Computed values

According to SCAN, orthorhombic SnGeCSi5 (P222) (uniaxial strain ε = -3% along [001]) has a calculated band-gap energy of 0.0 eV.
At the HSE06 hybrid DFT level, Mg4S2SeTe (P3m1) shows a calculated band-gap energy of 2.3 eV.
According to WC, hexagonal Sr5Ga5Pb (P-6m2) has a calculated band-gap energy of 0.0 eV.
At the AM05 level, MgCdS2 (Cm) shows a calculated band-gap energy of 2.2 eV.
According to r2SCAN meta-GGA, tetragonal Nb2Mo2AgCu3 (P4mm) ((001) in-plane biaxial strain of +1.6%, no out-of-plane cell relaxation) has a calculated band-gap energy of 0.0 eV.
At the TM level, Fe2Co (P-3m1) (+1.2% biaxial strain in the (0001) plane) shows a calculated band-gap energy of 0.0 eV.
Measurements on Cu2GeSe3 (Imm2) find a band gap of 0.78 eV (direct). According to HSE12, monoclinic Cu2GeSe3 (Cm) has a calculated band-gap energy of 0.0 eV.
According to HSE06 hybrid DFT, Y2Pt3PdAl2 (P3m1) (-1.5% uniaxial strain along [0001]) has a calculated band-gap energy of 0.0 eV.
According to HSEsol, hexagonal In3BN4 (P-6m2) has a calculated band-gap energy of 0.0 eV.
According to WC, cubic CaZn7O12 (Im-3) has a calculated band-gap energy of 0.0 eV.
At the r2SCAN meta-GGA level, monoclinic Rb2LaSbTe3S (Pm) shows a calculated band-gap energy of 1.6 eV.
According to DFT (PBEsol), trigonal TiMoSiC3 (P3m1) has a calculated band-gap energy of 0.0 eV.
At the HSE06 hybrid DFT level, hexagonal PuSb (P63/mmc) shows a calculated band-gap energy of 0.0 eV.
According to HSE06 hybrid DFT, tetragonal Rh4Cu2In2BC (I4/mmm) has a calculated band-gap energy of 0.0 eV.
According to GW (G0W0 from HSE06), La3Ag3Sb4 (I-43d) has a calculated band-gap energy of 1.0 eV.
According to r2SCAN meta-GGA, hexagonal MgMn5Se6 (P-62m) has a calculated band-gap energy of 0.6 eV.
At the ωB97X level, Hf2FePtSb2 (I-42d) shows a calculated band-gap energy of 5.5 eV.
According to HSE06 hybrid DFT, C12H30I4N2 (C2/m) has a calculated band-gap energy of 2.7 eV.
According to WC, rhombohedral Ba2IrAl (R3m) has a calculated band-gap energy of 0.0 eV.
At the HSE06 hybrid DFT level, orthorhombic CoNiFe6 (Cmmm) (applied [010]–[100] shear of +6.75%) shows a calculated band-gap energy of 0.0 eV.
At the PBEsol+DMFT level, Al2CoSn (P63/mmc) shows a calculated band-gap energy of 0.0 eV.
According to HSE06 hybrid DFT, monoclinic Y4SnPTe2 (P2/m) has a calculated band-gap energy of 0.0 eV.
According to DFT (PBEsol), tetragonal LaLuAl2O6 (P4/mmm) has a calculated band-gap energy of 3.2 eV.
At the HISS+SOC level, rhombohedral Cd3MgS2Te2 (R3m) shows a calculated band-gap energy of 1.0 eV.